Simulation summary

r2SCAN+rVV10 gives (cyclopentadienyl)tris(dimethylamido)hafnium adsorbed on a full inhibitor layer of 3-hexyne (bound by hexyne → C6H9* + ½ H2; 3.4 per nm²), less one molecule per cell, on bare W(110) surface (surface cell area 1.48 nm²) a closest approach of the molecule's C to any surface W atom of 2.19 angstrom, a z-position of the precursor Hf relative to the top heavy atom of the undisturbed layer of 0.2 angstrom and a net Bader charge on the adsorbed molecule of -0.95 e.